Computed values

triclinic C₈H₆O₆Pb in P1̄, #2 was studied in r2SCAN+rVV10, where its bulk over shear modulus equals 2.14, its longitudinal sound speed equals 4.01 km/s, its transverse sound speed equals 2.15 km/s, its mean sound speed equals 2.40 km/s, its Debye temperature equals 335 K and its minimum lattice thermal conductivity equals 1.0 W/(m K). Within r2SCAN, rhombohedral Mg₄PdCu₂ in R3̄m, #166 is found to have a bulk modulus of 66 GPa. monoclinic Zr₄Co₂In₄Sn in P2/m, #10 was studied in r2SCAN, where its mean Bader charge (Zr) equals 1.28 e, its mean Bader charge (Co) equals -1.22 e, its mean Bader charge (In) equals -0.51 e and its mean Bader charge (Sn) equals -0.65 e. BaRh6SiSb3 in P-6m2 was studied in r2SCAN, where its states at the Fermi level per eV per atom of its element (Ba 5d) equals 0.18, its states at the Fermi level per eV per atom of its element (Rh 4d) equals 0.45, its states at the Fermi level per eV per atom of its element (Si 3p) equals 0.14, its states at the Fermi level per eV per atom of its element (Sb 5s) equals 0.028 and its states at the Fermi level per eV per atom of its element (Sb 5p) equals 0.23. Within r2SCAN, Mg2Ir in I4/mmm is found to have an interband ε2 (0.5 eV) of 3.8, an interband ε2 (0.75 eV) of 5.5, an interband ε2 (1 eV) of 13, an interband ε2 (1.25 eV) of 21, an interband ε2 (1.5 eV) of 26 and an interband ε2 (2 eV) of 14. Within r2SCAN+rVV10, orthorhombic Tl₃PbBr₅ in P2₁2₁2₁, #19 is found to have an energy above hull of 0.0 meV/atom, a cohesive energy of 2.95 eV/atom, a density of 6.98 g/cm³ and a formation energy with spin-orbit coupling of -0.912 eV/atom. Measurements on it find a density of 6.8 g/cm³ (orthorhombic). SrPt4B4 in I4/m was studied in r2SCAN, where its field gradient Vzz (Sr) equals 3.73 ×10²¹ V/m², its field gradient's asymmetry (Sr) equals 0.00, its quadrupole coupling size (Sr) equals 27.5 MHz, its highest NQR line (Sr) equals 4.59 MHz, its field gradient Vzz (B) equals -1.10 ×10²¹ V/m² and its field gradient's asymmetry (B) equals 0.78. Within r2SCAN, Au4In3Sn2Sb in P3m1 is found to have a calculated band gap of 0.00 eV.